Calculated properties

HISS run on monoclinic HfO2 (P21/c), interstitial B, net spin 1 μB at charge 0 and 0 μB at charge -1 (remark: one charge is never the lowest (negative U); one vibration describes it poorly; the host also self-traps holes; such values missed their lab check) finished: full width at half maximum of the emission band at 0 K for hole capture at charge -1 = 0.42 eV